Simulation summary

Task: estimate the DFT (r2SCAN) result for CaNi2GeSi in I4mm, tetragonal.
Answer: ⟨ε2^inter⟩ (800–2500 nm) 24

Task: estimate the r2SCAN+rVV10 result for Ca2YHfSb4 in P2/m, monoclinic.
Answer: ⟨ε2^inter⟩ (800–2500 nm) 15

Q: What does r2SCAN+rVV10 give for Bi3Se2S2 in C2/m, monoclinic?
A: The ⟨ε2^inter⟩ (800–2500 nm) is 7.2.

Task: estimate the DFT (r2SCAN) result for PdPt5Zn2 in Pbam, orthorhombic.
Answer: ⟨ε2^inter⟩ (800–2500 nm) 39

Task: estimate the DFT (r2SCAN) result for Sc2HfRh5B2 in P4/mbm, tetragonal.
Answer: ⟨ε2^inter⟩ (800–2500 nm) 35

Q: What does DFT (r2SCAN) give for Ti5TaRu6 in Immm, orthorhombic?
A: The ⟨ε2^inter⟩ (800–2500 nm) is 22.

Task: estimate the DFT (r2SCAN) result for CaLaIrCu in Amm2, orthorhombic.
Answer: ⟨ε2^inter⟩ (800–2500 nm) 23

Q: What does DFT (r2SCAN) give for YNb2Ir2 in I4/mmm, tetragonal?
A: The ⟨ε2^inter⟩ (800–2500 nm) is 22.